Calculated properties

Compound  Space group  Theory  Result
Mn-Nb-Ga compound Mn2NbGa  Fm-3m  DFT-r2SCAN  mean Bader basin volume V_Bader of Mn 13.3 Å^3; mean Bader basin volume V_Bader of Nb 16.6 Å^3; mean Bader basin volume V_Bader of Ga 16.6 Å^3
lanthanum americium nitride (La4AmN5)  I4  DFT-r2SCAN  La 5d PDOS per atom integrated over occupied states 1.4; normalized first moment of the occupied La 5d projected density of states about E_F -2.21 eV; La 4f PDOS per atom integrated over occupied states 0.2; normalized first moment of the occupied La 4f projected density of states about E_F -1.81 eV; Am 6d PDOS per atom integrated over occupied states 1.5; normalized first moment of the occupied Am 6d projected density of states about E_F -2.26 eV
Zr2Pt9Zn  P4/mmm  DFT-r2SCAN  bulk resistivity times mean free path along the axis where the product is largest 21.1 ×10⁻¹⁶ Ω m²
Y-Ni-Pt-In compound Y3Ni2PtIn3  P-62m  DFT-r2SCAN  CIE 1976 lightness 77; redness (a*) -3; b* coordinate in CIELAB colour space -2; metric chroma C*_ab 4
strontium iridium antimonide (SrIr2Sb2)  P21/m  DFT-HSE06  calculated band gap 0.0 eV
BaSrSnO4  Cmcm  r²SCAN shifted to the HSE06 gap  E_onset (direct absorption, α = 1/μm) 4.76 eV; calculated offset of the absorption onset above the band gap 0.34 eV; E_onset (direct absorption, α = 10/μm) 5.42 eV; direct optical absorption coefficient α at λ = 589 nm 0.00 per μm; maximum theoretical PV efficiency for a 0.5-micrometer-thick absorber (direct absorption only) 0.0 %
potassium thallium vanadium bromide (K3Tl3VBr8)  R-3m  DFT-HSE06  highest V on-site moment magnitude within atom-centered spheres 2.63 μ_B
Mg-Ni-In compound MgNiIn3  P21/m  DFT-r2SCAN  avg. Bader charge (Mg) 1.46 e; avg. Bader charge (Ni) -0.90 e; avg. Bader charge (In) -0.19 e
strontium nickel plutonium oxide (Sr2NiPuO6)  P21/c  r²SCAN+U  magnitude of the Ni spin magnetic moment with spin-orbit coupling 1.61 μ_B; magnitude of the Pu spin magnetic moment with spin-orbit coupling 2.15 μ_B; net spin magnetic moment including spin–orbit interaction 3.90 μB per formula unit
KNaCaMg5Si8O22F2  C2  DFT-r2SCAN  minimum Si–O interatomic distance 1.58 Å; minimum Mg–O interatomic distance 1.99 Å; minimum Mg–F interatomic distance 2.02 Å; minimum Ca–O interatomic distance 2.35 Å; minimum Na–O interatomic distance 2.42 Å; minimum K–O interatomic distance 2.59 Å
Fe6O7F5  P1  DFT-HSE06  calculated band gap 1.7 eV
cesium uranium neptunium sulfide (Cs2UNpS4)  P2/m  r²SCAN+rVV10  atomic volume 30 Å^3/atom